{"formula": "RuCu2Al3", "sg": "P4/mmm", "xc": "DFT-PBEsol", "remark": "doubtful", "density of states within about 0.4 eV of the Fermi level [states/eV per atom]": 0.235}
{"formula": "Sr2Au3Ga6", "sg": "P-62m", "xc": "DFT-r2SCAN", "density of states within about 0.4 eV of the Fermi level [states/eV per atom]": 0.379}
{"formula": "MgLaZn2In", "sg": "I-4m2", "case": "neutral Zn-on-Mg antisite, 25-atom cell", "xc": "HSE12s", "density of states within about 0.4 eV of the Fermi level [states/eV per atom]": 0.455}
{"formula": "Ti2CN", "sg": "P-1", "case": "P atom occupying a C lattice site (site 1 of 2), 1 out of 6", "xc": "DFT-PBEsol", "density of states within about 0.4 eV of the Fermi level [states/eV per atom]": 0.340}
{"formula": "TaNbMnB4", "sg": "Imm2", "case": "Sn substituting for Ta, 1 in 5", "xc": "DFT-HSE06", "density of states within about 0.4 eV of the Fermi level [states/eV per atom]": 0.193, "spin polarisation near the Fermi level [%]": 1.79, "net spin moment of the cell [μB]": 13.77, "largest spin moment on one atom [μB]": 3.180}
{"formula": "TiNi2ZnAl4", "sg": "C2/m", "case": "Mn atom occupying a Ti lattice site, 1 out of 4", "xc": "DFT-r2SCAN", "density of states within about 0.4 eV of the Fermi level [states/eV per atom]": 0.386, "spin polarisation near the Fermi level [%]": 0.50, "net spin moment of the cell [μB]": 2.067, "largest spin moment on one atom [μB]": 3.339}
{"formula": "Sr4Au2O", "sg": "I4/mmm", "xc": "TM", "density of states within about 0.4 eV of the Fermi level [states/eV per atom]": 0.524}
{"formula": "TiCoCuAl", "sg": "F-43m", "case": "W atom occupying a Ti lattice site, 1 out of 8", "xc": "DFT-r2SCAN", "density of states within about 0.4 eV of the Fermi level [states/eV per atom]": 0.686}